Simulation summary

Crystal, Case, Functional, Remark, Result
"aqueous cleavage of the Si-C bond of Si(OH)3-CH2Cl (a cluster model of a low-k film, as made or after a plasma) by HF", "explicit solvation by 3 further H2O, 1 mol dm⁻³ etchant, by an associative mechanism", ωB97M-V/C-PCM//B3LYP-D4, this method missed its lab check; the change with temperature is unreliable, log10 of the Eyring rate constant per bond (s⁻¹) at 80 °C and 1 M etchant -10.9
"aqueous cleavage of the Si-C bond of Si(OH)3-CH2OH (a cluster model of a low-k film, as made or after a plasma) by acid hydrolysis with H3O⁺", "reactants plus 3 explicit H2O, etchant conc. 1 M, dissociative mechanism", DLPNO-CCSD(T)/CBS//B3LYP-D4 plus ωB97M-V/SMD solvation, "this method missed its lab check; the change with temperature is unreliable; probably too high, as the hydronium must stay beside the bond", log10 of the Eyring rate constant per bond (s⁻¹) at 80 °C and 1 M etchant -17.8; log10 of the Eyring rate constant per bond (s⁻¹) at 160 °C and 1 M etchant -14.0